DFT results

When one palladium atom incorporated on the nickel sublattice of NiSi at 0.1 Å below the Ni/Si-terminated (010) face (axes b < a < c) is calculated with RPBE on rescaled rev-vdW-DF2 geometries (remark: the same calculation in rev-vdW-DF2 missed its lab check on pure metals), the reaction energy for substituting Pd for Ni, consuming solid Pd and forming ferromagnetic solid Ni is -0.38 eV and the energy of the impurity at this site relative to the same kind of site 5.0 Å deep (negative means more stable here) is -0.59 eV.